First-principles data

PBE+D3(BJ) predicts that TiVS2Se2 (P2/m) has a total magnetic moment per atom of 0.09 Bohr magnetons per atom.

DFT-PBEsol predicts that pyrochlore Hf₂O₇Y₂ (Fd3̄m) (-3% isotropic strain within the (001) plane) has a volume per atom of 12.2 Å3/atom.

vdW-DF-cx gives AsGaP₂Se₆ (R3) an enthalpy of formation of -0.09 eV atom⁻¹.

rigid-ion Morse (force field) gives MgZnTi2O6 (R3) (-0.5% biaxial strain in the (0001) plane) an elastic strain energy of 0.675 meV per atom and a mean in-plane stress σ∥ (positive = tensile) of -2.080 GPa.